| formula | case | theory | remark | net Rh growth per cycle (100 °C) [atoms/nm²] | net Rh growth per cycle (200 °C) [atoms/nm²] | net Rh growth per cycle (300 °C) [atoms/nm²] |
|---|---|---|---|---|---|---|
| thermal atomic layer deposition of Rh on Rh(211) using [RhCl(PF3)2]2, O2 and H2, pulsed in that order | doses: 10 Pa for 2 s then 100 Pa for 10 s then 100 Pa for 10 s, with 5 s purges | a mean-field microkinetic model on RPBE//rev-vdW-DF2 (worse than guessing on published processes) | this model missed its lab check; every site acts as a step edge in the model; saturation is unsure, as dense layers rebuild the surface; self-limited growth | 6.0 | 8.1 | 9.5 |